gas-phase dissociative ionization e⁻ + AlMeEt → AlMe⁺ + C2H5 + 2 e⁻ / ωB97M-V//ωB97X-D3(BJ) (remark: not checked against measurements) / 0 K thermochemical limit for the reaction 9.25 eV
gas-phase ion-pair formation e⁻ + InH2Ph → InHPh⁺ + H⁻ + e⁻ / PBE0-D3(BJ)//ωB97X-D3(BJ) (remark: not checked against measurements) / 0 K thermochemical limit for the reaction 8.45 eV
gas-phase dissociative electron attachment e⁻ + Ir(C5Me5) → Ir + C5Me5⁻ / ωB97M-V//ωB97X-D3(BJ) (remark: not checked against measurements; includes a large, rough spin-orbit shift; a ground state's spin is unsure) / 0 K thermochemical limit for the reaction 1.71 eV
gas-phase dissociative electron attachment e⁻ + SiHMe2 → SiHMe⁻ + CH3 / ωB97M-V//ωB97X-D3(BJ) (remark: not checked against measurements) / 0 K thermochemical limit for the reaction 2.04 eV